Simulation summary

Q: What does ωB97M(2) with measured sublimation enthalpies and rev-vdW-DF2's formation energy of the solid give for the reaction Co(CO)3(NO)(g) + 2 SiCl4(g) + 5 H2(g) → CoSi2(s) + 3 CO(g) + 1/2 N2(g) + 8 HCl(g) + H2O(g) (remark: the same calculation in ωB97M-V missed its lab check)?
A: The enthalpy change of the reaction at 298 K is 5.34 eV.

Q: What does CCSD(T) with measured sublimation enthalpies and rev-vdW-DF2's formation energy of the solid give for the reaction 2 NiCp(NO)(g) + 3/2 [AlCl3]2(g) + 15/2 H2(g) → Ni2Al3(s) + 2 CpH(g) + N2(g) + 9 HCl(g) + 2 H2O(g)?
A: The enthalpy change of the reaction at 298 K is 3.00 eV.

Q: What does ωB97M-V with measured sublimation enthalpies give for the reaction Ru(chd)(CO)3(g) + 1/2 O2(g) → Ru(s) + C6H6(g) + 3 CO(g) + H2O(g) (chd: 1,3-cyclohexadiene) (remark: this method missed its lab check)?
A: The enthalpy change of the reaction at 298 K is -1.45 eV.

Task: estimate the CCSD(T) with measured sublimation enthalpies and rev-vdW-DF2's formation energy of the solid result for the reaction ScCp2Cl(g) + SiH3CH3(g) → ScSi(s) + 29/14 CpH(g) + 9/14 CH4(g) + HCl(g).
Answer: enthalpy change of the reaction at 298 K 2.83 eV

Task: estimate the ωB97M(2) with measured sublimation enthalpies result for the reaction W(CO)6(g) + 2 (CH3)3CNH2(g) → W(s) + 11/4 CH3C(CH2)CH3(g) + 3 CO2(g) + N2(g) (remark: the same calculation in ωB97M-V missed its lab check).
Answer: enthalpy change of the reaction at 298 K 0.17 eV

Task: estimate the ωB97M(2) with measured sublimation enthalpies and rev-vdW-DF2's formation energy of the solid result for the reaction Ti(N(CH3)2)3Cp(g) + Si2H6(g) → TiSi2(s) + CpH(g) + 3 CH3NCH2(g) + 4 H2(g) (remark: the same calculation in ωB97M-V missed its lab check).
Answer: enthalpy change of the reaction at 298 K 3.15 eV

Q: What does ωB97M-V with measured sublimation enthalpies give for the reaction Mo((CH3)3CN)2(N(CH3)2)2(g) → Mo(s) + 4/3 (CH3)3CNH2(g) + 2/3 CH3C(CH2)CH3(g) + 2 CH3NCH2(g) + 1/3 N2(g) (remark: this method missed its lab check)?
A: The enthalpy change of the reaction at 298 K is 0.03 eV.

Q: What does ωB97M-V with measured sublimation enthalpies give for Co(CH$_2$CHCH$_2$)(CO)$_3$(g) + 3 HCOOH(g) → Co(s) + 9 CO(g) + (11/2) H$_2$(g) (remark: this method missed its lab check)?
A: The enthalpy change of the reaction at 298 K is 4.60 eV.

Q: What does ωB97M(2) with measured sublimation enthalpies give for the reaction Rh(hfac)(CO)2(g) + 2 HCOOH(g) → Rh(s) + CF3CHO(g) + 7 CO(g) + 1/2 H2(g) + 3 HF(g) (hfac: hexafluoroacetylacetonate) (remark: the same calculation in ωB97M-V missed its lab check)?
A: The enthalpy change of the reaction at 298 K is 3.00 eV.

Task: estimate the CCSD(T) with measured sublimation enthalpies result for the reaction NiCp(NO)(g) + 11 O3(g) → Ni(s) + 5 CO2(g) + 3/2 H2(g) + NO(g) + 11 O2(g) + H2O(g).
Answer: enthalpy change of the reaction at 298 K -40.48 eV

Task: estimate the CCSD(T) with measured sublimation enthalpies and rev-vdW-DF2's formation energy of the solid result for the reaction 5 MoI4(g) + 8 SiH3CH3(g) → Mo5Si3(s) + 5 SiI4(g) + 8 H2(g) + 8 CH4(g).
Answer: enthalpy change of the reaction at 298 K -17.90 eV

Q: What does ωB97M-V with measured sublimation enthalpies give for the reaction Ir(CH2CHCH2)(CO)3(g) + 1/3 NH3(g) → Ir(s) + 3/2 C2H2(g) + 3 CO(g) + 3/2 H2(g) + 1/6 N2(g) (remark: this method missed its lab check)?
A: The enthalpy change of the reaction at 298 K is 4.23 eV.

Q: What does ωB97M-V with measured sublimation enthalpies and rev-vdW-DF2's formation energy of the solid give for the reaction MoH2Cp2(g) + 2 SiHCl3(g) + 3 H2(g) → MoSi2(s) + CpH(g) + 3/2 C2H4(g) + C2H2(g) + 6 HCl(g) (remark: this method missed its lab check)?
A: The enthalpy change of the reaction at 298 K is 4.65 eV.

Task: estimate the ωB97M(2) with measured sublimation enthalpies result for the reaction Pt(CH2CHCH2)2(g) → Pt(s) + 7/4 CH2CCH2(g) + 3/4 CH4(g) (remark: the same calculation in ωB97M-V missed its lab check).
Answer: enthalpy change of the reaction at 298 K 0.70 eV

Q: What does ωB97M(2) with measured sublimation enthalpies and rev-vdW-DF2's formation energy of the solid give for the reaction Ni(CH2CHCH2)2(g) + 3 SiH3Cl(g) → NiSi2(s) + SiCl3CH2CHCH2(g) + CH3CHCH2(g) + 4 H2(g) (remark: the same calculation in ωB97M-V missed its lab check)?
A: The enthalpy change of the reaction at 298 K is -2.14 eV.

Task: estimate the ωB97M-V with measured sublimation enthalpies and rev-vdW-DF2's formation energy of the solid result for the reaction Cu(hfac)(cod)(g) + [Al(N(CH3)2)3]2(g) → CuAl(s) + Al(N(CH3)2)2(hfac)(g) + cod(g) + 4 CH3NCH2(g) + 2 H2(g) (cod: 1,5-cyclooctadiene, hfac: hexafluoroacetylacetonate) (remark: this method missed its lab check).
Answer: enthalpy change of the reaction at 298 K 5.46 eV